{"compound": "Ag4Ga4S6TeSe", "space_group": "P1, #1", "method": "DFT (PBEsol)", "V/N [Å³/atom]": 22.3}